Calculated properties

With r2SCAN-D4/SMD//B3LYP-D4, we obtain for the attack of aqueous HF2⁻ on the SiGe cluster model SiH2(OH)-Si(SiH3)2GeH3 with cleavage of the Si–Si bond (3 extra explicit H2O, [etchant] = 1 M, associative pathway) (remark: this method missed its lab check; the change with temperature is unreliable; rough, as its top isn't a saddle) a log10 of the per-bond transition state theory rate in s⁻¹ at 80 °C in 1 M etchant of -0.1.
With r²SCAN, we obtain for an O atom (bonded to 1 In and 2 Ga at 1.82 to 2.06 Å) in amorphous InGaZnO4 (defect-free, quenched sample 3) (remark: such values missed their lab check; a learned potential made the glass) a C_Q(¹⁷O) of 4.59 MHz and a ηQ of 0.21.
Calculations on hydrogen at the coincidence-lattice interface of iridium (111) with the nitrogen-terminated (111) face of TiN (area per solute 1.02 nm², supercell with 16:13 surface cells, rotation angle 13.9°, in-plane strains in TiN of 0.8% and 0.8%) with RPBE (remark: the same calculation in r2SCAN missed its lab check; an idealized interface, with no sites tried inside the TiN) yield a solute-induced change in the work of separation per solute atom in the Rice-Wang model, solute on the TiN side after fracture (negative = embrittling) of -1.14 eV.
With r2SCAN-D4//ωB97X-D3(BJ), we obtain for the NiBr + Br⁻ channel of DEA to gaseous NiBr2 (remark: not checked against measurements) a thermochemical reaction threshold ΔE(0 K) of 0.39 eV.
With r²SCAN, we obtain for RhAl [Pm-3m] (remark: not checked against measurements) an area-normalized bulk ballistic conductance G_bal/A along [1-10] at 300 K of 0.412 ×10¹⁵ S/m².
With PBEsol, we obtain for Mo4 cluster adsorbed on the bare theta-TaN(0001) surface with Ta termination (unreacted adsorbed state) (remark: the same calculation in r2SCAN+rVV10 missed its lab check) an energy of the heaped or upright form less the flat-lying form of 1.75 eV.
With rev-vdW-DF2, we obtain for cleavage of hydrogen from surface-bound CH2CCH2, with CH2CCH and H both staying adsorbed, on θ-CuAl2(001) terminated by aluminum (remark: the surface itself rearranges) a TS C···H distance (bond cleavage) of 1.62 Å, a magnitude of the imaginary frequency at the transition state in the rigid-slab approximation of 934 cm⁻¹, a net adsorbate charge at the transition state from Bader analysis of -2.48 e and a zero-point energy contribution to the forward activation barrier of -0.19 eV.
Calculations on the reaction Sc(CH3C(CH2)CH3)Cp2* → ScCp2* + CH3C(CH2)CH3* on Al/Sc-terminated Al3Sc(111) with harmonic transition-state theory on r2SCAN+rVV10//rev-vdW-DF2 (remark: the same calculation in rev-vdW-DF2 missed its lab check on barriers; the path may rise further; only an estimate, as no saddle converged) yield a log10 of the forward rate coefficient in s⁻¹ at 200 °C of 11.8, a log10 of the forward rate coefficient in s⁻¹ at 300 °C of 11.9, a log10 of the forward rate coefficient in s⁻¹ at 400 °C of 11.9 and a log10 of the backward rate constant in site⁻¹ s⁻¹ at 300 °C and unit coverages of 6.3.